Relaxed structures from a DFT study of these cases:
- solid Cr(C10H16Si)(CO)3 (C10H16Si has SMILES Cc1ccc([Si](C)(C)C)cc1); molecular crystal
- gaseous Cr(C10H16Si)(CO)3 (C10H16Si has SMILES Cc1ccc([Si](C)(C)C)cc1)

They can include metastable forms, forms that only their symmetry keeps from distorting, and reference structures, such as a clean host or a free molecule. Many lattices were held, and may come from another functional.

The crystal (Cr(C10H16Si)(CO)3), relaxed in rev-vdW-DF2 with the lattice free:
{"group": "P2_1/c", "cell": {"a": 6.872, "b": 17.54, "c": 12.276, "beta": 111.26}, "sites": [["C", "4e", 0.0006, 0.6302, 0.1408], ["C", "4e", 0.0471, 0.1701, 0.8191], ["C", "4e", 0.0561, 0.2204, 0.0375], ["C", "4e", 0.0577, 0.1439, 0.0745], ["C", "4e", 0.2127, 0.0672, 0.6074], ["C", "4e", 0.2431, 0.2376, 0.5569], ["C", "4e", 0.25, 0.1054, 0.1308], ["C", "4e", 0.2558, 0.0236, 0.1681], ["C", "4e", 0.263, 0.056, 0.9184], ["C", "4e", 0.4343, 0.223, 0.1155], ["C", "4e", 0.4384, 0.1466, 0.1529], ["C", "4e", 0.4457, 0.1757, 0.8993], ["C", "4e", 0.484, 0.1198, 0.47], ["Cr", "4e", 0.2493, 0.154, 0.9619], ["H", "4e", 0.0083, 0.1698, 0.2915], ["H", "4e", 0.0187, 0.5719, 0.1766], ["H", "4e", 0.0642, 0.0744, 0.6215], ["H", "4e", 0.0894, 0.6133, 0.4447], ["H", "4e", 0.0951, 0.7464, 0.5108], ["H", "4e", 0.127, 0.5097, 0.6067], ["H", "4e", 0.1438, 0.6435, 0.1235], ["H", "4e", 0.219, 0.0083, 0.5774], ["H", "4e", 0.2398, 0.0202, 0.2543], ["H", "4e", 0.3408, 0.0746, 0.6923], ["H", "4e", 0.3774, 0.6257, 0.9491], ["H", "4e", 0.4044, 0.5033, 0.6754], ["H", "4e", 0.4125, 0.6174, 0.3071], ["H", "4e", 0.4169, 0.7484, 0.8694], ["H", "4e", 0.4841, 0.0612, 0.4374], ["H", "4e", 0.4994, 0.6594, 0.0958], ["O", "4e", 0.0826, 0.6796, 0.7738], ["O", "4e", 0.2715, 0.5077, 0.3899], ["O", "4e", 0.4265, 0.6881, 0.6415], ["Si", "4e", 0.2355, 0.1376, 0.4973]]}

A free molecule (13 C, 1 Cr, 16 H, 3 O and 1 Si atoms), relaxed in rev-vdW-DF2:
34
pbc="F F F"
H -3.981 -1.737 -1.932
H -2.725 -1.835 -3.19
H -2.806 -3.075 -1.912
H -0.867 1.84 3.302
H -0.924 3.155 2.106
H 0.365 3.124 3.333
H 2.597 -0.263 1.841
H 1.385 -0.34 3.142
H 2.61 0.941 3.153
H 2.468 2.072 -0.305
H 2.532 3.233 1.043
H 1.222 3.337 -0.145
H -1.973 -2.595 0.384
H -1.816 0.441 -2.706
H -0.469 -1.23 1.802
H -0.315 1.808 -1.288
O 2.208 -2.793 0.368
O 0.186 -3.172 -3.274
O 2.485 0.24 -2.48
C 1.42 -2.141 -0.204
C 0.196 -2.368 -2.422
C 1.589 -0.291 -1.943
C -2.929 -2.004 -2.123
C -0.247 2.493 2.668
C 1.956 0.346 2.496
C 1.853 2.631 0.417
C -1.653 -1.611 0.037
C -1.564 0.097 -1.701
C -0.792 -0.824 0.84
C -0.707 0.871 -0.885
C -2.029 -1.17 -1.257
C -0.31 0.449 0.419
Si 0.841 1.487 1.507
Cr 0.193 -1.112 -1.091

A free molecule (13 C, 1 Cr, 16 H, 3 O and 1 Si atoms), relaxed in rev-vdW-DF2:
34
pbc="F F F"
H 0.226 2.777 3.863
H 1.889 2.253 3.504
H 1.162 3.599 2.59
H -3.598 -0.482 -1.229
H -3.498 -1.806 -0.046
H -3.607 -2.17 -1.786
H 0.325 -0.889 -2.987
H -1.096 0.174 -3.075
H -1.21 -1.5 -3.659
H 0.516 -3.153 -0.853
H -0.939 -3.872 -1.577
H -0.902 -3.536 0.164
H -0.426 3.164 0.74
H 1.162 -0.116 3.084
H -1.305 1.55 -0.924
H 0.277 -1.731 1.431
O 3.896 2.02 1.14
O 2.899 -1.558 -0.833
O 1.714 2.112 -2.443
C 2.898 1.53 0.772
C 2.293 -0.646 -0.417
C 1.57 1.59 -1.404
C 0.958 2.624 3.053
C -3.17 -1.48 -1.046
C -0.77 -0.859 -2.877
C -0.585 -3.154 -0.819
C -0.312 2.094 0.919
C 0.58 0.246 2.235
C -0.811 1.162 -0.03
C 0.072 -0.669 1.288
C 0.411 1.649 2.05
C -0.653 -0.241 0.131
Si -1.294 -1.453 -1.176
Cr 1.326 0.773 0.216

A free molecule (13 C, 1 Cr, 16 H, 3 O and 1 Si atoms), relaxed in rev-vdW-DF2:
34
pbc="F F F"
H 2.214 3.669 -2.072
H 3.152 2.21 -2.47
H 1.675 2.597 -3.389
H -3.015 1.154 2.084
H -1.715 1.289 3.29
H -2.975 0.045 3.474
H -1.807 -2.556 0.239
H -3.039 -1.286 0.062
H -3.075 -2.358 1.477
H 0.505 -2.273 2.335
H -0.743 -2.192 3.598
H 0.481 -0.915 3.494
H -0.562 2.087 -2.464
H 3 1.356 -0.108
H -1.907 0.794 -0.83
H 1.66 0.074 1.53
O -1.203 -1.803 -2.963
O 2.823 -0.697 -3.486
O 1.652 -2.965 -0.14
C -0.414 -1.229 -2.316
C 2.033 -0.563 -2.631
C 1.329 -1.934 -0.596
C 2.134 2.616 -2.391
C -2.347 0.574 2.74
C -2.405 -1.814 0.791
C -0.151 -1.587 2.893
C -0.082 1.689 -1.569
C 1.92 1.276 -0.241
C -0.844 0.947 -0.628
C 1.149 0.546 0.689
C 1.314 1.844 -1.398
C -0.262 0.371 0.534
Si -1.302 -0.64 1.753
Cr 0.807 -0.326 -1.293
